Calculated properties

crystal & system & functional & remark & ¹⁷O C_Q [MHz] & η$_Q$ \\
\hline
a-InGaZnO$_4$ (cooling rate 270 K/ps) & O atom (bonded to 2 Ga and 2 Zn at 1.87 to 2.16 Å), quenched sample no. 5, free of defects & r²SCAN & such values missed their lab check; a learned potential made the glass & -2.52 & 0.44 \\